1. substitutional In atom in the top layer of Nb(110): BEEF-vdW on rescaled rev-vdW-DF2 geometries (remark: the same calculation in rev-vdW-DF2 missed its lab check on pure metals) formation energy of substitutional In at the Nb site relative to InH3(g) − 3/2 H2(g) and Nb(s) -2.98 eV, E_seg (vs. equivalent site 4.6 Å deep, negative when this site is preferred) -0.92 eV
2. substitutional C at a site 4.4 Å below the Mo(110) surface, relaxed C position: off-site: rev-vdW-DF2 (remark: this method missed its lab check on pure metals) substitution energy of C for Mo (C referenced to gas-phase CH4 minus 2 H2, Mo to solid Mo) 3.62 eV
3. Zr in place of one Ru atom 1.3 Å below the Al-terminated RuAl(100) surface: BEEF-vdW on rescaled rev-vdW-DF2 geometries (remark: the same calculation in rev-vdW-DF2 missed its lab check on pure metals) Zr_Ru defect formation energy with chemical potentials from solid Zr and solid Ru 1.30 eV, E_seg (vs. equivalent site 4.3 Å deep, negative when this site is preferred) 1.03 eV
4. F_Si defect 1.9 Å beneath the Co/Si-terminated (110) surface of CoSi2: BEEF-vdW on rescaled rev-vdW-DF2 geometries (remark: the same calculation in rev-vdW-DF2 missed its lab check on pure metals; metastable, as the impurity lies over 1 eV lower away from the site) F_Si defect formation energy with chemical potentials fixed by gas-phase HF minus ½ H2 for F and the elemental solid for Si 3.22 eV, E_seg (vs. equivalent site 3.8 Å deep, negative when this site is preferred) 0.42 eV
5. substitutional Ag at a top-layer Si site of Ni/Si-terminated NiSi(111), axis convention b < a < c: RPBE on rescaled rev-vdW-DF2 geometries (remark: the same calculation in rev-vdW-DF2 missed its lab check on pure metals) Ag_Si defect formation energy with chemical potentials from solid Ag and solid Si 0.59 eV, E_seg (vs. equivalent site 4.9 Å deep, negative when this site is preferred) -1.23 eV
6. Cu in place of one Al atom in the top plane of the Al-terminated γ-TiAl(110) surface, indices of the four-atom cell: rev-vdW-DF2 (remark: this method missed its lab check on pure metals) Cu_Al defect formation energy with chemical potentials from solid Cu and solid Al 0.62 eV, E_seg (vs. equivalent site 5.5 Å deep, negative when this site is preferred) -0.08 eV
7. I in place of one Si atom 0.3 Å below the Si-terminated C49-TiSi2(021) surface, axes a < c < b, I relaxes off the site: r²SCAN+rVV10 on rescaled rev-vdW-DF2 geometries (remark: the same calculation in rev-vdW-DF2 missed its lab check on pure metals; the real surface would probably be partly covered by its own adatoms) I_Si defect formation energy with chemical potentials fixed by gas-phase HI minus ½ H2 for I and the elemental solid for Si -1.24 eV, E_seg (vs. equivalent site 5.1 Å deep, negative when this site is preferred) -4.61 eV
8. substitutional Mg at a site 1.2 Å below the Cu(110) surface: rev-vdW-DF2 (remark: this method missed its lab check on pure metals) Mg_Cu defect formation energy with chemical potentials from solid Mg and solid Cu -0.27 eV, E_seg (vs. equivalent site 3.7 Å deep, negative when this site is preferred) -0.19 eV